Computed values

r2SCAN+SOC gives the Ti-Nb-Mo-Al compound TiNbMoAl (P4mm) an electronic DOS in a window of about ±0.2 eV centered on the Fermi energy of 0.471 states/eV per atom and a Fermi-surface average of vF of 2.883 10⁵ m/s.